formula & space group & case & theory & remark & result \\
\hline
diindium pentatelluride & I4/m & - & r2SCAN meta-GGA & - & lattice constant a 8.252 Å; lattice constant c 7.423 Å; density 5.700 g/cm³; mean distance to the nearest neighbour 2.864 Å; shortest distance from In to its first shell of neighbours 2.834 Å; longest distance from In to its first shell of neighbours 2.834 Å \\
CdPb2SeTe2 & I-4m2 & - & DFT (PBEsol) & - & lowest optical phonon at the zone centre (negative if imaginary) -25.37 cm⁻¹ \\
MgZnTiSnO$_{6}$ & R3 & - & r2SCAN meta-GGA & - & density 5.386 g/cm³; mean distance to the nearest neighbour 1.955 Å; lattice constant a 5.181 Å; lattice constant c 14.01 Å; mean distance from Zn to its 3 nearest neighbours 1.983 Å; mean distance from Mg to its 3 nearest neighbours 2.091 Å \\
MgGa$_{2}$Se$_{3}$Te & P1 & +1.5% axial strain along [010] at fixed cross-section & SevenNet-0+D3(BJ) (machine-learned potential) & - & energy relative to the unstrained cell 0.946 meV/atom; uniaxial stress, positive in tension 0.762 GPa \\
CdBe4S2Se3 & Imm2 & - & HSE06 hybrid DFT & - & energy of formation -0.9 eV/atom \\
ordered MgS$_{0.5}$Se$_{0.25}$Te$_{0.25}$ & Cm & - & r2SCAN meta-GGA & - & volume 26 Å³/atom \\
Sc$_{2}$CoAl$_{8}$ & P4/mmm & - & DFT (PBEsol) & - & elastic constant C33 200.3 GPa; elastic constant C44 75.61 GPa; Poisson's ratio (Hill average) 0.203; longitudinal speed of sound in a polycrystal 7.658 km/s; transverse speed of sound in a polycrystal 4.675 km/s; elastic Debye temperature 607.2 K \\
RuNO2F6 & Cmmm & at 6 GPa & r2SCAN+D3(BJ) & - & lattice constant a 6.610 Å; lattice constant c 5.336 Å; density 3.967 g/cm³; mean distance to the nearest neighbour 1.632 Å \\
LuNbO4 & F-43m & - & HSE06 hybrid DFT & - & energy of formation -3.1 eV/atom \\
Ge7Si9 & P3m1 & - & r2SCAN meta-GGA & - & lattice constant a 3.897 Å; lattice constant c 25.75 Å; density 3.732 g/cm³; mean distance to the nearest neighbour 2.380 Å \\
Cu3Au-type PdAu$_{3}$ & - & - & EAM (force field) & - & volume 16 Å³/atom \\
HfNbMo$_{2}$ & Pm & lattice fixed to that of TiNbMo$_{2}$ & OFR2 & - & density of states within about 0.2 eV of the Fermi level 0.916 states/eV per atom; mean Fermi velocity 4.708 10⁵ m/s \\
yttrium orthoaluminate & R32 & - & mBJ & - & computed smallest direct gap 5.968 eV \\
YCu$_{4}$Zn$_{2}$ & I4/mmm & (001) biaxial strain, ε = +2.25% & SevenNet-0 (machine-learned potential) & - & volume 15 Å³/atom \\
BaLa$_{2}$SnO$_{6}$ & R3 & +3% [0001] uniaxial strain & DFT (PBEsol) & - & volume 17 Å³/atom \\
Fe$_{8}$Co$_{2}$InSn & I4/mmm & - & DFT (PBEsol) & without LO-TO splitting & top optical phonon 298 cm-1 \\